DFT results

dehydrated amorphous SiO₂ with strained, exposed Si sites and 1.4 free OH/nm², O atom (bonded to C and Si; accepting an H bond from O; one of 3 alike) of intact adsorbed (3-aminopropyl)triethoxysilane, adsorbate coverage of 0.69 per nm² by r²SCAN ΔSCF on r²SCAN+rVV10 geometries (remark: its lab check passed, but had no case like this; one small patch, and a learned potential made the glass; the surface is metastable, as it has a lower form) -> binding energy E_b of the oxygen 1s level with respect to the vacuum level of the surface without adsorbates (calibrated to one measured line) 538.19 eV, binding energy offset of the oxygen 1s photoemission peak from the substrate's own peak 0.02 eV, O 1s initial-state shift vs. the substrate line 0.27 eV, final-state contribution to the O 1s core-level shift relative to the substrate peak -0.25 eV
clean anatase-TiO₂(101) slab, O atom (bonded to C and Al, and to Ti of the surface) of intact adsorbed AlMe2(OiPr), adsorbate coverage of 0.86 per nm² by PBEsol ΔSCF on r²SCAN+rVV10 geometries (remark: its lab check passed, but had no case like this) -> binding energy E_b of the oxygen 1s level with respect to the vacuum level of the surface without adsorbates (calibrated to one measured line) 536.86 eV, binding energy offset of the oxygen 1s photoemission peak from the substrate's own peak 1.19 eV
monoclinic HfO₂(010) sandwiched between Pt(111) electrodes, added O atom (bonded to 1 Pt at 2.00 Å and 2 Hf at 2.06 to 2.07 Å; 1.9 Å into the monoclinic HfO2(010) from the electrode's outer plane) at interstitial O (1.9 Å into the monoclinic HfO2(010) from the electrode's outer plane) in a stack by LAK ΔSCF on r²SCAN geometries (remark: atoms' shifts narrowly missed their lab check; one small model of the interface; the oxide's binding energies are probably too high) -> O 1s CEBE (zero at E_F, scale calibrated to one measured line) 529.29 eV
amorphous HfO₂ with 6.7 F atoms/nm², surface O atom (bonded to H and 3 Hf; 3.3 Å below the adsorbate-free surface's top heavy atom) beside reacted HBr (split into Br (on Hf) and H (on O)), adsorbate coverage of 0.84 per nm² by HSE06 ΔSCF on r²SCAN+rVV10 geometries (remark: its lab check passed, but had no case like this; one small patch, and a learned potential made the glass; the surface is metastable, as it has a lower form; other products may be lower) -> binding energy E_b of the oxygen 1s level with respect to the vacuum level of the surface without adsorbates (calibrated to one measured line) 538.00 eV, binding energy offset of the oxygen 1s photoemission peak from the substrate's own peak 2.37 eV
non-crystalline Al₂O₃ carrying 7.2 OH per nm² of surface, surface O atom (bonded to Al, and to Si of the adsorbate; 0.1 Å below the adsorbate-free surface's top heavy atom) beside the adsorbed product of the step O-H* + SiH3(NiPr2) → O-SiH3* + HNiPr2, adsorbate coverage of 0.90 per nm² by r²SCAN ΔSCF on r²SCAN+rVV10 geometries (remark: its lab check passed, but had no case like this; one small patch, and a learned potential made the glass; the surface is metastable, as it has a lower form; the product may have lower forms) -> binding energy E_b of the oxygen 1s level with respect to the vacuum level of the surface without adsorbates (calibrated to one measured line) 535.96 eV, binding energy offset of the oxygen 1s photoemission peak from the substrate's own peak -0.08 eV, O 1s initial-state shift vs. the substrate line -0.56 eV, final-state contribution to the O 1s core-level shift relative to the substrate peak 0.48 eV
hydroxylated wurtzite ZnO(0001) (5.6 bridging OH/nm²), surface O atom (bonded to 2 Zn, and to Ga of the adsorbate; 0.1 Å above the adsorbate-free surface's top heavy atom) beside the adsorbed product of the step O-H* + O-GaMe2* → (O)2GaMe* + CH4 (earlier: GaMe3 binds at O-H and loses Me as CH4), adsorbate coverage of 0.92 per nm² by HSE06 ΔSCF on r²SCAN+rVV10 geometries (remark: its lab check passed, but had no case like this; the slab has an unscreened polarization field; the slab's own field lowers the top's lines by roughly 0.2 eV against the substrate's; the product may have lower forms) -> binding energy E_b of the oxygen 1s level with respect to the vacuum level of the surface without adsorbates (calibrated to one measured line) 532.29 eV, binding energy offset of the oxygen 1s photoemission peak from the substrate's own peak -0.82 eV
bare (-111) surface of monoclinic ZrO₂, O atom (in C2F3O2; bonded to C, and to Zr of the surface; one of 2 alike) of reacted CF3COOH (split into C2F3O2 (on Zr) and H (on O)), adsorbate coverage of 0.75 per nm² by PBEsol ΔSCF on r²SCAN+rVV10 geometries (remark: its lab check passed, but had no case like this; other products may be lower) -> binding energy E_b of the oxygen 1s level with respect to the vacuum level of the surface without adsorbates (calibrated to one measured line) 537.44 eV, binding energy offset of the oxygen 1s photoemission peak from the substrate's own peak 2.10 eV
Si(100)-(2×1), with one OH and one H on each dimer, and every OH on the same side of the row, surface O atom (bonded to Si, and to Si of the adsorbate; level with the adsorbate-free surface's top heavy atom; one of 2 alike) beside the adsorbed product of the step O-H* + O-Si(SiCl3)Cl2* → (O)2Si(SiCl3)Cl* + HCl (earlier: Si2Cl6 binds at O-H and loses Cl as HCl; SiCl3 = trichlorosilyl), coverage 0.85 per nm² by r²SCAN ΔSCF on r²SCAN+rVV10 geometries (remark: its lab check passed, but had no case like this; the surface is metastable, as it has a lower form; the product may have lower forms) -> binding energy E_b of the oxygen 1s level with respect to the vacuum level of the surface without adsorbates (calibrated to one measured line) 536.16 eV
β-phase Ga₂O₃ (010) facet with a hydroxyl layer of 5.8 terminally bound and 5.8 bridge-bonded OH per nm², surface O atom (bonded to H and Ga, and to Ga of the adsorbate; 0.3 Å below the adsorbate-free surface's top heavy atom) beside the adsorbed product of the step O-GaEt2* + O3 → O-GaEt(CH2CH2-OOOH)* (earlier: GaEt3 binds at O-H and loses Et as C2H6), adsorbate coverage of 0.73 per nm² by PBEsol ΔSCF on r²SCAN+rVV10 geometries (remark: its lab check passed, but had no case like this; the product may have lower forms) -> binding energy E_b of the oxygen 1s level with respect to the vacuum level of the surface without adsorbates (calibrated to one measured line) 537.36 eV, binding energy offset of the oxygen 1s photoemission peak from the substrate's own peak 1.59 eV
non-crystalline InGaZnO₄ carrying 6.9 OH per nm² of surface, surface O atom (bonded to In and Zn, and to B of the adsorbate; 0.5 Å below the adsorbate-free surface's top heavy atom) beside the adsorbed product of the step O-H* + O-BCl2* → (O)2BCl* + HCl (earlier: BCl3 binds at O-H and loses Cl as HCl), adsorbate coverage of 0.86 per nm² by PBEsol ΔSCF on r²SCAN+rVV10 geometries (remark: its lab check passed, but had no case like this; one small patch, and a learned potential made the glass; the surface is metastable, as it has a lower form; the product may have lower forms) -> binding energy E_b of the oxygen 1s level with respect to the vacuum level of the surface without adsorbates (calibrated to one measured line) 535.66 eV, binding energy offset of the oxygen 1s photoemission peak from the substrate's own peak 1.02 eV
bare Si0.5Ge0.5(100), with buckled dimers (p(2×2)), O atom (bonded to 2 Si and Ge of the surface) of reacted O2 (split into O (on Si) and O (on Ge and Si)), coverage 0.82 per nm² by r²SCAN ΔSCF on r²SCAN+rVV10 geometries (remark: one random arrangement of the alloy; other products may be lower) -> binding energy E_b of the oxygen 1s level with respect to the vacuum level of the surface without adsorbates (calibrated to one measured line) 536.59 eV